Calculated properties

Mn3SbTe3 [P63/m], T = 300 K; r2SCAN+rVV10; median group velocity of heat-carrying phonons along the direction of lowest thermal conductivity 1.1 km s⁻¹; median lifetime of heat-carrying phonons along the direction of lowest thermal conductivity 16 ps
alpha-LiSiON, T = 300 K; DFT-r2SCAN; median heat-carrier speed in the most thermally conductive direction 4.2 km s⁻¹; median lifetime of phonons carrying heat along the best-conducting direction 11 ps
CaGeSeO6 [P-31c], T = 600 K; DFT-r2SCAN; median heat-carrier speed in the most thermally conductive direction 3.1 km s⁻¹; median lifetime of phonons carrying heat along the best-conducting direction 4.1 ps
tetragonal YOCl [P4/nmm], at 300 K; DFT-r2SCAN; median group velocity of heat-carrying phonons along the direction of lowest thermal conductivity 1.8 km s⁻¹; median lifetime of heat-carrying phonons along the direction of lowest thermal conductivity 2.5 ps
SnAu2BaSeS3 [P1], T = 300 K; r2SCAN+rVV10; median group velocity of heat-carrying phonons along the direction of lowest thermal conductivity 0.86 km s⁻¹; median lifetime of heat-carrying phonons along the direction of lowest thermal conductivity 12 ps
PtTe [R-3m], T = 600 K; r2SCAN+rVV10; median heat-carrier speed in the most thermally conductive direction 1.3 km s⁻¹; median lifetime of phonons carrying heat along the best-conducting direction 20 ps
Ga2Mg2Se4S [P-3m1], T = 300 K; r2SCAN+rVV10; median group velocity of heat-carrying phonons along the direction of lowest thermal conductivity 1.3 km s⁻¹; median lifetime of heat-carrying phonons along the direction of lowest thermal conductivity 59 ps
CrMgBO4 [Pnma], T = 300 K; r2SCAN+U; median heat-carrier speed in the most thermally conductive direction 4.1 km s⁻¹; median lifetime of phonons carrying heat along the best-conducting direction 9.8 ps
GeSiO4 [P3121], at 300 K; DFT-r2SCAN; median group velocity of heat-carrying phonons along the direction of lowest thermal conductivity 2.1 km s⁻¹; median lifetime of heat-carrying phonons along the direction of lowest thermal conductivity 14 ps
CoZnSr2O2Se2 [P3m1], T = 600 K; DFT-r2SCAN; median heat-carrier speed in the most thermally conductive direction 1.6 km s⁻¹; median lifetime of phonons carrying heat along the best-conducting direction 4.0 ps
CF-type monocalcium aluminate, T = 300 K; DFT-r2SCAN; median heat-carrier speed in the most thermally conductive direction 3.4 km s⁻¹; median lifetime of phonons carrying heat along the best-conducting direction 2.9 ps
antimony telluroiodide [C2/m], T = 600 K; r2SCAN+rVV10; median group velocity of heat-carrying phonons along the direction of lowest thermal conductivity 0.82 km s⁻¹; median lifetime of heat-carrying phonons along the direction of lowest thermal conductivity 7.3 ps